Simulation summary

Crystal; Symmetry; System; Method; Remark; Result
Ni₂Si; Pnma; Co₂Si-type, b < a < c, uniaxial tension along [100], all other stress components relaxed; DFT-r2SCAN; -; "true tensile stress (at 6.6% tensile strain) 4.74 GPa; true tensile stress (at 6.9% tensile strain) 4.68 GPa; true tensile stress (at 7.2% tensile strain) 4.57 GPa; true tensile stress (at 7.5% tensile strain) 4.46 GPa; true tensile stress (at 10% tensile strain) 3.57 GPa"
gas-phase dissociative ionization e⁻ + Pt(MeCp)Me2(NH2) → Pt(MeCp)Me2⁺ + NH2 + 2 e⁻; -; -; r2SCAN-D4//ωB97X-D3(BJ); not checked against measurements; thermochemical threshold energy at 0 K 8.66 eV
Al₃Sc; Pm3̄m; phosphorus atoms randomly occupying aluminum lattice sites, Al-site fraction 4%, overall site fraction 2.9/100; DFT-PBEsol; -; density of states at the Fermi level 0.35 states/(eV atom)
water-induced Si–O bond scission in aqueous Si(OH)₂F-OSiH₃ (a molecular model of SiO₂); -; no additional explicit waters, 1 M etchant, associative pathway; B3LYP-D4/C-PCM; this method missed its lab check; Gibbs energy rise at 25 °C (between the two points that set ωB97M-V's barrier) 135.9 kJ/mol
interstitial Li in amorphous Ni₆₀Nb₄₀; -; atom relaxed after insertion at the largest voids, unweighted mean over sites; RPBE on r2SCAN geometries; "not checked against measurements; a learned potential made the glass"; solution energy (against bulk Li) 0.90 eV
a-InGaZnO (In:Ga:Zn = 3:2:1); -; "Zn atom (neighbours O at 2.01, 2.02, 2.04, 2.15 and 2.22 Å; nearest metal Ga at 2.96 Å; 3.84 Å from the defect) at an O vacancy (charge +2; the missing O was bonded to 1 In and 2 Ga; nearest metals Ga at 1.7 Å, In at 2.3 Å, Ga at 2.9 Å, Ga at 3.0 Å and In at 3.5 Å)"; r2SCAN ΔSCF; "not checked against measurements; a learned potential made the glass; without the cell's charged background, about 0.2 eV higher per unit of positive charge"; core-level Zn 2p binding-energy shift (relative to its element's mean in the defect-free film) 0.14 eV
Mo/Si-terminated tetragonal MoSi₂(110) with one Si atom 2.3 Å below the surface replaced by S; -; -; rev-vdW-DF2; -; "height of S above the clean surface's top atoms -2.25 Å; displacement of S from the lattice site 0.06 Å; distance from S to the nearest Mo 2.38 Å; distance from S to the nearest Si 2.65 Å; Bader charge of S -0.82 e; largest displacement of a host atom 0.16 Å"
amorphous InGaZnO₄; -; "Zn atom (bonded to 4 O; to 3 O without the defect; 2.56 Å from the defect) at interstitial H (charge +1; as a hydroxyl; nearest metals Zn at 2.6 Å, In at 2.6 Å, Ga at 2.6 Å, In at 2.7 Å and Zn at 2.8 Å)"; LAK on r2SCAN geometries; "such values missed their lab check; a learned potential made the glass; includes a lasting rearrangement of the glass"; quadrupole coupling C_Q of ⁶⁷Zn 19.3 MHz
N absorbed interstitially just under the Al-terminated Al₃Ti(110) surface; -; weakest-bound of 7 N_ads per cell (10.0 nm⁻²) taken to its lowest-energy N_sub site ≤ 2.15 Å deep, the rest remaining N_ads; rev-vdW-DF2; "the layer reconstructs the surface, and other reconstructions may be lower; a whole plane shifted sideways, so it may depend on the slab's size; metastable, as a structure with a displaced host atom lies lower"; "largest displacement of a host atom (in the cell, from all its N atoms together) 1.71 Å; strain energy of the host lattice (in the cell, from all its N atoms together) 5.67 eV"
heterostructure of SiO₂ on 4H-SiC with (112̄0) substrate orientation; -; "C atom (bonded to 3 Si at 1.77 to 1.78 Å; 2.0 Å from the defect's centre; 5.3 Å into the 4H-SiC from the interface) at a Si vacancy (charge -3; spin moment 1 μB; 5.3 Å into the 4H-SiC from the interface) in a stack"; r2SCAN ΔSCF on HSE06 geometries; "atoms' shifts narrowly missed their lab check; one small model of the interface; the mean of any spin-split line"; core-level C 1s binding-energy shift (relative to the mean line inside the 4H-SiC without the defect) -3.04 eV
TiSi₂; Fddd; vanadium substitutional on Si; RPBE on r2SCAN geometries; not checked against measurements; solution energy (against bulk V and bulk Si) 1.16 eV
WC; P-6m2; Cd migration by the vacancy mechanism, on C's site, paired with a vacancy of C, rich limits set by the pure elements or spontaneous vacancies, ignoring other compounds; DFT-r2SCAN; "this method missed its lab check; an upper bound; diffusion in real samples may be far faster"; "activation energy of diffusion with equilibrium vacancies (W-rich) 4.86 eV; activation energy of diffusion with equilibrium vacancies (C-rich) 5.32 eV"
amorphous Ga-Zn mixed oxide with a molar Ga-to-Zn ratio of 2:1; -; "Zn atom (bonded to 3 O; to 4 O without the defect; 2.42 Å from the defect) at interstitial H (charge -1; as a hydroxyl; nearest metals Ga at 2.3 Å, Zn at 2.4 Å, Ga at 2.5 Å, Ga at 2.5 Å and Zn at 2.7 Å)"; DFT-r2SCAN; "not checked against measurements; a learned potential made the glass; metals trap two of the electrons; includes a lasting rearrangement of the glass; without the cell's charged background, about 0.2 eV higher per unit of positive charge; with the core hole its sign may differ"; "initial-state Zn 1s binding-energy shift (relative to its element's mean in the defect-free film) 1.00 eV; initial-state Zn 1s binding-energy shift (relative to the same atom without the defect) 1.59 eV"
amorphous Ga₂O₃; -; "Ga atom (bonded to 4 O; 3.01 Å from the defect) at an O vacancy holding one H (charge +1; as H on metal; the missing O was bonded to 3 Ga; nearest metals Ga at 1.7 Å, Ga at 1.9 Å, Ga at 2.3 Å, Ga at 3.0 Å and Ga at 3.7 Å)"; DFT-r2SCAN; "not checked against measurements; a learned potential made the glass; without the cell's charged background, about 0.2 eV higher per unit of positive charge; with the core hole its sign may differ"; "initial-state Ga 1s binding-energy shift (relative to its element's mean in the defect-free film) 0.40 eV; initial-state Ga 1s binding-energy shift (relative to the same atom without the defect) 0.16 eV"
(001)-oriented anatase TiO₂ after surface hydroxylation (4.7 × 10¹⁴ terminal OH groups/cm²); -; "C atom (in C12H30N3Ti; bonded to 3 H and C; one of 6 alike) of the adsorbed product of the step O-H* + Ti(NEt2)4 → O-Ti(NEt2)3* + HNEt2, adsorbate coverage of 0.78 per nm²"; HSE06 ΔSCF on r2SCAN+rVV10 geometries; "not checked against measurements; the real surface's full reconstruction is left out; the product may have lower forms"; core-level C 1s binding-energy shift (relative to C bonded to 3 H and C in gaseous Ti(NEt2)4) -0.18 eV
monoclinic ZrO₂; P2₁/c; pair made of an O monovacancy and a Mg substitutional on Zr (V_O–Mg_Zr), charge -1, spin 1/2, on the O site with 3 Zr at a mean 2.09 Å, about C1 symmetry, nucleus: O with 3 Zr at 2.09 to 2.24 Å and 1 Mg at 2.36 Å, 4.46 Å from the atom with the most spin; r2SCAN on HSE06 geometries; -; "quadrupole coupling eQVzz/h of ¹⁷O 1.29 MHz; net spin on the atom (in its Voronoi cell) 0.047 electrons"
4H-SiC; -; pair made of interstitial F and a F substitutional on C (Fᵢ–F_C), quasi-cubic C site, spin moment 1 μB in charge state +1 and 0 μB in charge state 0; DD-r2SCAN; such values missed their lab check; "vertical emission energy if radiative (electron capture at charge +1) 0.41 eV; vertical photoionization energy (electron release from charge 0) 0.71 eV; vertical emission energy if radiative (hole capture at charge 0) 2.80 eV; vertical photoionization energy (hole release from charge +1) 3.09 eV"
(101) twin boundary in MnP-type NiSi with interstitial oxygen; -; solute coverage of 0.99 nm⁻²; DFT-PBEsol; "not checked against measurements; a lower structure may exist"; segregation energy from the same sort of site in bulk NiSi (negative if bound) (most stable site) -1.75 eV
Cl-covered Ge(111) with one adatom bound to each topmost Ge; -; etch step (*Ge)3GeCl + F(g) → (*Ge)2GeClF + *Ge• (F• breaking the Ge-Ge back bond), cell area 1.25 nm²; r2SCAN+rVV10; its k-points omit Γ, so the gap may be too wide; "highest occupied level of the slab (before the step, relative to vacuum) -6.28 eV; lowest unoccupied level of the slab (before the step, relative to vacuum) -4.91 eV; highest occupied level of the slab (after the step, with any gaseous product gone, relative to vacuum) -6.14 eV; lowest unoccupied level of the slab (after the step, with any gaseous product gone, relative to vacuum) -5.91 eV"
porous OSG (SiCOH) with CH3/Si = 2/3 (Si₂₇C₁₈O₄₅H₅₄ cell); -; reaction Si-CH3 + HBr → Si-Br + CH4 of one molecule with one Si-CH3 bond, single typical site: bond length 1.84 Å, Si under attack with 3 O and 1 C neighbors, departing C with 3 H and 1 Si neighbors and angles to the bond of 110°, 111° and 111°; rev-vdW-DF2 on r2SCAN+rVV10 geometries; "barely checked against measurements; the glass is a bond-switching model; probably about 0.2 eV too low, to judge by coupled cluster on molecules"; "transition-state energy (relative to the free gas and the empty glass) 1.49 eV; activation barrier (from the molecule's lowest state beside the bond) 1.88 eV"
zinc blende BAs; -; interstitial H (Hᵢ), charge 0, C3v symmetry, local vibrational mode: the highest of 4, mainly a stretch of B-H; DFT-r2SCAN; rough, as the stretch pulls hard on its neighbours; "isotope shift of the harmonic wavenumber (D in place of the defect's H) -648.4 cm-1; harmonic H/D wavenumber ratio (D in place of the defect's H) 1.380; isotope shift of the harmonic wavenumber (¹⁰B in place of ¹¹B at a B 1.21 Å from the defect's H) 5.4 cm-1"
W; Pm-3n; dissolved Ti; PBEsol on r2SCAN geometries; the same calculation in r2SCAN missed its lab check on differences between solutes; equilibrium activation energy of diffusion by vacancies, from its most stable site 6.63 eV
a-HfO₂ (6.7 OH/nm²); -; "F atom (in CHF2; bonded to C) of reacted CF2 (turned into CHF2 (with H from the slab, on Hf and O)), adsorbate coverage of 0.84 per nm²"; PBEsol ΔSCF on r2SCAN+rVV10 geometries; "its lab check passed, but had no case like this; one small patch, and a learned potential made the glass; other products may be lower"; core-level F 1s binding energy (from the vacuum level of the adsorbate-free surface, calibrated to one measured line) 691.41 eV
post-reaction complex for the gas-phase ligand metathesis SnCl₂ + In(CH₃)₃ → Sn(CH₃)Cl + In(CH₃)₂Cl; -; spin-zero state; PBE0-D3(BJ)//ωB97X-D3(BJ); not checked against measurements; enthalpy at 298 K relative to the separated reactants -130.1 kJ/mol
the reaction AlH3(N(CH3)3)* → AlH2(N(CH3)3)* + H* on Al/Ir-terminated IrAl(110) precovered with 3.9 Al per nm²; -; 1.02 nm² cell; harmonic transition-state theory on RPBE//rev-vdW-DF2; "the barrier may be far too high, as the path may not begin at the reactant's lowest pose; the saddle has no imaginary mode on a rigid slab; an earlier saddle may be higher; may be too fast, as any rise to the separated fragments isn't counted"; log10 of the reaction probability per collision from the gas (300 °C) 0.0
TS2, aqueous HF attack cleaving W-N in the cluster WO₂(OH)-NHWO₂OH (oxidized surface of a nitride of W); -; "3 further explicit waters, etchant at 1 mol/L, a path on which the metal first binds the new group; at this point: W-N breaks and H transfer"; ωB97M-V/SMD//B3LYP-D4; -; "W-N Wiberg bond order (bond to the leaving group) 0.24; intrinsic atomic orbital charge on the central W 2.05 e; intrinsic atomic orbital charge on the leaving N -0.95 e"
wurtzite ZnO; P63mc; P on O's site, net spin 1 μB at charge +4 and 0 μB at charge +3; HSE06 + one-dimensional multiphonon theory; "it has rearranged away from the named sites; one charge is never the lowest (negative U); the same atoms are lower as another defect; an unsure charge correction; one vibration describes it poorly; from an extrapolated curve; near or past the s-wave limit, so it only shows fast capture; depends on where the coupling is taken; such values missed their lab check badly, and real capture can be far faster"; direct multiphonon capture cross-section at 450 K (electron capture at charge +4) 7.3e-14 cm²
HfZrO₄; Pc; pair made of an Y substitutional on Hf and a C substitutional on O (Y_Hf–C_O), polar orthorhombic phase, Hf and Zr in alternate (001) planes, charge -1, on the O site with 2 Hf at 2.12 to 2.24 Å and 2 Zr at 2.15 to 2.26 Å, atom: C with 1 O at 1.58 Å, 1 Hf at 2.12 Å, 2 Zr at 2.12 to 2.32 Å and 1 Y at 2.45 Å, part of the defect; HSE06 ΔSCF on r2SCAN geometries; such values missed their lab check; core-level C 1s binding-energy shift (relative to C on O's site at charge -2) 2.62 eV
V2N; P-31m; Zn on V's site; DFT-r2SCAN; -; "Bader charge of Zn 0.32 e; magnetic moment of Zn 0 μB; relaxation volume 2.1 Å³; shortest Zn-N distance 2.10 Å; shortest Zn-V distance 2.65 Å"
defective α-AlF₃(011̄2) surface with one AlF₃ added as an ad-unit; -; ligand transfer F* + Zn(acac)2 → acac* + ZnF(acac), which hands acac to the added Al atom (originally bonded to 5 F), 1.92 nm² supercell; rev-vdW-DF2//r2SCAN+rVV10; "not checked against measurements; the product has a lower form"; reaction energy (from the most strongly bound state found to the separated products) 2.56 eV
elementary step H₂* → 2H* on Ir(211) with an O precoverage of 9.1 × 10¹⁴ atoms/cm²; -; supercell area of 1.09 nm²; harmonic transition-state theory on optB88-vdW//rev-vdW-DF2; "the same calculation in rev-vdW-DF2 missed its lab check on clean surfaces' barriers; the layer has a lower arrangement that the search missed; the search may have missed a lower arrangement of the layer; the saddle is mainly another motion than the bond's breaking"; log10 of the reaction probability per collision from the gas (300 °C, if the layer doesn't block it) -1.2
the aqueous cleavage of the Si-H bond of SiH-H on an edge of a ten-atom cage cut from silicon and capped with H, as on a (100) face (a cluster model of silicon) by HF2⁻ with NH4⁺; -; 3 further explicit waters, etchant at 1 mol/L, its parts already together, associative path; ωB97M-V/SMD//B3LYP-D4; this method missed its lab check; "electronic energy of the reactant complex relative to the separated reactants -22.7 kJ/mol; electronic energy of the first transition state relative to the separated reactants (Si-F forms and 2 H transfers) 19.1 kJ/mol; electronic energy of the intermediate relative to the separated reactants (adduct) 1.7 kJ/mol; electronic energy of the second transition state relative to the separated reactants (Si-H breaks and H transfer) 28.2 kJ/mol; electronic energy of the product complex relative to the separated reactants -51.0 kJ/mol"